r2SCAN predicts that BaZr(BO3)2 (barium zirconium borate) in R-3 has a density of 4.37 g cm⁻³, an E_hull (compound itself excluded from the hull) of -29 meV/atom and a cohesive energy E_c of 6.89 eV atom⁻¹. PBE predicts that cristobalite-type boron arsenate in I-4 has a density of 3.46 g cm⁻³, an E_hull (compound itself excluded from the hull) of -65 meV/atom and a cohesive energy E_c of 5.29 eV atom⁻¹. As measured, BAsO4 (I-4) has a density of 3.642 g/cm³ (tetragonal, calculated from X-ray cell). r²SCAN+D4 predicts that La3Te2I5 in P2_1/m has a density of 5.37 g cm⁻³ and an E_hull (compound itself excluded from the hull) of 33 meV/atom. r2SCAN predicts that Sc2ZnIn in Fm-3m has a density of 5.48 g cm⁻³, a cohesive energy E_c of 3.44 eV atom⁻¹ and an electronic DOS g(E_F) of 0.76 per eV per atom. r²SCAN+U gives Fe2W3O12 in Pm a density of 4.17 g cm⁻³ and an E_hull (compound itself excluded from the hull) of 84 meV/atom. In the lab, Fe2W3O12 (tetragonal) shows a density of 7150 kg/m³. PBE predicts that Sc4Ni7Si6 in Im-3m has a density of 5.36 g cm⁻³, an E_hull (compound itself excluded from the hull) of 41 meV/atom, a cohesive energy E_c of 5.31 eV atom⁻¹ and an electronic DOS g(E_F) of 0.74 per eV per atom. r2SCAN gives LaTmS2 in R-3m a density of 6.85 g cm⁻³, an E_hull (compound itself excluded from the hull) of -8 meV/atom and an electronic DOS g(E_F) of 0.42 per eV per atom. r2SCAN predicts that Re4Rh3Ge in P-6m2 has a density of 16.41 g cm⁻³, an E_hull (compound itself excluded from the hull) of 300 meV/atom, a cohesive energy E_c of 6.28 eV atom⁻¹ and an electronic DOS g(E_F) of 0.71 per eV per atom. r2SCAN gives La2YMn3P3O3 in P4/nmm a density of 5.31 g cm⁻³, an E_hull (compound itself excluded from the hull) of 6 meV/atom and a cohesive energy E_c of 5.58 eV atom⁻¹. r²SCAN+rVV10 gives Ba3UN4 in Fmm2 a density of 7.15 g cm⁻³, an E_hull (compound itself excluded from the hull) of -30 meV/atom and a cohesive energy E_c of 5.14 eV atom⁻¹. r2SCAN gives AgFe2O4 in P-1 a density of 5.24 g cm⁻³, an E_hull (compound itself excluded from the hull) of 96 meV/atom and a cohesive energy E_c of 4.53 eV atom⁻¹. r2SCAN predicts that η-Mo3Fe3N has a density of 8.99 g cm⁻³, an E_hull (compound itself excluded from the hull) of 26 meV/atom, a cohesive energy E_c of 5.23 eV atom⁻¹ and an electronic DOS g(E_F) of 0.78 per eV per atom.